First-principles data

According to HSE12, the (010) surface of lead cadmium selenide PbCd2Se3 (space group C2/c) (18.5-Å-thick slab) has a computed smallest direct gap of 1.496 eV.
According to GGA-PBEsol, intermetallic FeNiMn12Pd2 (space group Amm2) (remark: doubtful: the cells may be in different spin or electronic states, so their differences needn't come from the stated change) has a density of states within about 0.4 eV of the Fermi level of 1.343 states/eV per atom, a spin polarisation near the Fermi level of 1.57 %, a largest spin moment on one atom of 1.853 μB and an energy of mixing from FeMn6Pd and NiMn6Pd in the Pmm2 structure of 2.461 meV/atom.
At the r2SCAN+SOC level, the (10-10) surface of Sc3Rh2In3 (space group P-62m) (6.4 Å film) shows a surface energy of 1.57 J/m².
At the r2SCAN+D3(BJ) level, the Bi_Te defect in MoWSe3Te (space group P-3m1) (1 out of 8) shows a substitution energy of 1.57 eV.